hybrid DFT (HSE06) run on orthorhombic In2AlAs3 [No. 20], Ge_As center (next to 2 Al and 2 In), sublattice concentration 1/12 finished: ΔE_sub = 2.0 eV
hybrid DFT (HSE06) run on CsLi3Ta2Nb2S12 [C2/m] finished: crystallographic density D_x = 4.579 g/cm^3, mean nearest-neighbour distance = 2.486 Å, unit cell dimension a = 13.06 Å, b lattice parameter = 9.235 Å, unit cell dimension c = 9.236 Å, lattice angle β of the conventional cell = 135.0 degrees